{"compound": "amorphous indium gallium zinc oxide with an atomic ratio of In:Ga:Zn = 1:3:6", "system": "O atom (of those within 4 Å) whose 1s level changes most at an O vacancy holding one H (charge -1; with two electrons trapped on metals)", "method": "r2SCAN ΔSCF", "remark": "not checked against measurements; a learned potential made the glass; some sites may ionize in a larger cell; some sites aren't minima in HSE06; some sites include a lasting rearrangement of the glass; most sites are probably less stable than at charge +1", "scatter (1σ) of the core-level O 1s binding-energy shift (over 12 sites) [eV]": 0.42}
{"compound": "amorphous indium gallium zinc oxide with an atomic ratio of In:Ga:Zn = 4:2:3", "system": "O atom (of those within 4 Å) whose 1s level changes most at interstitial H (charge -1)", "method": "HSE06 ΔSCF on r2SCAN geometries", "remark": "not checked against measurements; a learned potential made the glass; some sites include a lasting rearrangement of the glass; most sites probably have a lower form", "scatter (1σ) of the core-level O 1s binding-energy shift (over 23 sites) [eV]": 0.42}
{"compound": "amorphous gallium-zinc oxide (2:1 Ga:Zn)", "system": "O atom (of those within 4 Å) whose 1s level changes most at an O vacancy holding one H (charge -1; with two electrons trapped on metals)", "method": "HSE06 ΔSCF on r2SCAN geometries", "remark": "not checked against measurements; a learned potential made the glass; some sites include a lasting rearrangement of the glass; most sites are probably less stable than at charge +1", "scatter (1σ) of the core-level O 1s binding-energy shift (over 6 sites) [eV]": 0.59}
{"compound": "amorphous indium gallium zinc oxide with an atomic ratio of In:Ga:Zn = 1:2:1", "system": "hydroxyl's O at an O vacancy holding two H (charge +2)", "method": "r2SCAN ΔSCF", "remark": "a learned potential made the glass; some sites include a lasting rearrangement of the glass", "scatter (1σ) of the core-level O 1s binding-energy shift (over 4 sites) [eV]": 0.51}
{"compound": "amorphous indium gallium zinc oxide with an atomic ratio of In:Ga:Zn = 10:1:1", "system": "hydroxyl's O at an O vacancy holding two H (charge +2)", "method": "HSE06 ΔSCF on r2SCAN geometries", "remark": "a learned potential made the glass", "scatter (1σ) of the core-level O 1s binding-energy shift (over 4 sites) [eV]": 0.28}
{"compound": "amorphous indium-gallium oxide (3:1 In:Ga)", "system": "hydroxyl's O at interstitial H (charge -1; with two electrons trapped on metals)", "method": "HSE06 ΔSCF on r2SCAN geometries", "remark": "a learned potential made the glass; most sites may ionize in a larger cell; some sites aren't minima in HSE06; some sites include a lasting rearrangement of the glass; most sites are probably less stable than at charge +1", "scatter (1σ) of the core-level O 1s binding-energy shift (over 15 sites) [eV]": 0.47}
{"compound": "amorphous In-Ga-Zn oxide (In:Ga:Zn = 2:1:2)", "system": "hydroxyl's O at an O vacancy holding two H (charge +2)", "method": "HSE06 ΔSCF on r2SCAN geometries", "remark": "a learned potential made the glass; some sites aren't minima in HSE06", "scatter (1σ) of the core-level O 1s binding-energy shift (over 4 sites) [eV]": 0.31}
{"compound": "amorphous indium-gallium oxide (1:5 In:Ga)", "system": "O atom (of those within 4 Å) whose 1s level changes most at an O vacancy holding one H (charge -1; with two electrons trapped on metals)", "method": "r2SCAN ΔSCF", "remark": "not checked against measurements; a learned potential made the glass; some sites include a lasting rearrangement of the glass; most sites are probably less stable than at charge +1", "scatter (1σ) of the core-level O 1s binding-energy shift (over 6 sites) [eV]": 0.47}
{"compound": "amorphous indium-gallium oxide (2:1 In:Ga)", "system": "O atom (of those within 4 Å) whose 1s level changes most at interstitial H (charge -1)", "method": "r2SCAN ΔSCF", "remark": "not checked against measurements; a learned potential made the glass; some sites include a lasting rearrangement of the glass; most sites probably have a lower form", "scatter (1σ) of the core-level O 1s binding-energy shift (over 8 sites) [eV]": 0.35}
{"compound": "amorphous gallium-zinc oxide (5:1 Ga:Zn)", "system": "hydroxyl's O at interstitial H (charge +1)", "method": "LAK ΔSCF on r2SCAN geometries", "remark": "a learned potential made the glass; some sites include a lasting rearrangement of the glass", "scatter (1σ) of the core-level O 1s binding-energy shift (over 8 sites) [eV]": 0.33}
{"compound": "amorphous indium-zinc oxide (1:1 In:Zn)", "system": "hydroxyl's O at interstitial H (charge +1)", "method": "HSE06 ΔSCF on r2SCAN geometries", "remark": "a learned potential made the glass; some sites aren't minima in HSE06; most sites include a lasting rearrangement of the glass", "scatter (1σ) of the core-level O 1s binding-energy shift (over 15 sites) [eV]": 0.49}
{"compound": "amorphous In-Zn oxide (In:Zn = 1:5)", "system": "O atom (of those within 4 Å) whose 1s level changes most at interstitial H (charge -1)", "method": "r2SCAN ΔSCF", "remark": "not checked against measurements; a learned potential made the glass; most sites probably have a lower form", "scatter (1σ) of the core-level O 1s binding-energy shift (over 8 sites) [eV]": 0.30}
{"compound": "amorphous indium gallium zinc oxide with an atomic ratio of In:Ga:Zn = 3:1:2", "system": "O atom (of those within 4 Å) whose 1s level changes most at an O vacancy holding one H (charge -1; with two electrons trapped on metals)", "method": "HSE06 ΔSCF on r2SCAN geometries", "remark": "not checked against measurements; a learned potential made the glass; most sites may ionize in a larger cell; some sites include a lasting rearrangement of the glass; most sites are probably less stable than at charge +1", "scatter (1σ) of the core-level O 1s binding-energy shift (over 10 sites) [eV]": 0.48}